CH3F adsorbed on Ru(0001), with a quarter layer of O in hcp hollows (2×2), coverage 0.99 per nm², intact by r²SCAN+rVV10 -> shortest bond from adsorbate F to surface Ru 2.33 Å, largest C-F bond length change, adsorbed minus free molecule 0.038 Å, largest C-H bond length change, adsorbed minus free molecule -0.004 Å